First-principles data

[r2SCAN+rVV10 with independent particles and HSE06's gap, where absorption reaches 1 per μm] KSbSe2 (space group C2/c), gap: HSE06, wavelength: 589, thickness: 500 (remark: by direct transitions alone, 0.20 eV above the indirect gap): photon energy at which the absorption coefficient reaches 1 μm⁻¹ = 1.98 eV
[r2SCAN with independent particles and HSE06's gap, where absorption reaches 1 per μm] hexagonal Ca2CuZn2P3 (space group P63/mmc, no. 194), gap: HSE06, wavelength: 589, thickness: 500 (remark: by direct transitions alone, 1.45 eV above the indirect gap): photon energy at which the absorption coefficient reaches 1 μm⁻¹ = 2.33 eV
[r2SCAN with independent particles and HSE06's gap, where absorption reaches 1 per μm] triclinic CsScHfO4 (space group P-1, no. 2), gap: HSE06, wavelength: 589, thickness: 500 (remark: by direct transitions alone, 0.28 eV above the indirect gap): photon energy at which the absorption coefficient reaches 1 μm⁻¹ = 5.72 eV
[r2SCAN+rVV10 with independent particles and HSE06's gap, where absorption reaches 1 per μm] YHgBr3 (space group P-3), gap: HSE06, wavelength: 589, thickness: 500 (remark: by direct transitions alone, 0.54 eV above the indirect gap): photon energy at which the absorption coefficient reaches 1 μm⁻¹ = 2.23 eV
[r2SCAN with independent particles and HSE06's gap, where absorption reaches 1 per μm] Li3AuS2 (space group P42/mcm), gap: HSE06, wavelength: 1550, thickness: 500 (remark: by direct transitions alone, 0.61 eV above the indirect gap): photon energy at which the absorption coefficient reaches 1 μm⁻¹ = 3.34 eV
[r2SCAN+D3 with independent particles and HSE06's gap, where absorption reaches 1 per μm] orthorhombic Hg2I3Br (space group Pmm2, no. 25), gap: HSE06, wavelength: 589, thickness: 500: photon energy at which the absorption coefficient reaches 1 μm⁻¹ = 2.06 eV
[r2SCAN+D4 with independent particles and HSE06's gap, where absorption reaches 1 per μm] monoclinic Y7Te8I5 (space group Cm, no. 8), gap: HSE06, wavelength: 589, thickness: 500 (remark: by direct transitions alone, 0.58 eV above the indirect gap): photon energy at which the absorption coefficient reaches 1 μm⁻¹ = 2.36 eV
[r2SCAN with independent particles and HSE06's gap, where absorption reaches 1 per μm] Ca4Cd2AsP3 (space group Cm), gap: HSE06, wavelength: 589, thickness: 500: photon energy at which the absorption coefficient reaches 1 μm⁻¹ = 2.13 eV